DFT results

Li1 Na1 O6 Ru2 [C2] / DFT (r2SCAN) / reflectance at 589 nm 19.65 % / refractive index at a wavelength of 589 nm 2.108 / imaginary part of the refractive index at 589 nm 0.913 / refractive index at a wavelength of 193 nm 2.434 / imaginary part of the refractive index at 193 nm 1.478